First-principles data

TASK gives an O vacancy near the interface of SiO2 on relaxed Si0.25Ge0.75(001) (0.0 Å into the amorphous SiO2 from interface 1) (remark: one site in one model; one charge is only metastable; the same calculation in HSE06 missed its lab check) a thermodynamic charge transition level ε(0/-1) referenced to the Si0.25Ge0.75 valence band maximum of 3.52 eV, a thermodynamic charge transition level ε(0/-2) referenced to the Si0.25Ge0.75 valence band maximum of 2.35 eV and a thermodynamic charge transition level ε(-1/-2) referenced to the Si0.25Ge0.75 valence band maximum of 1.18 eV.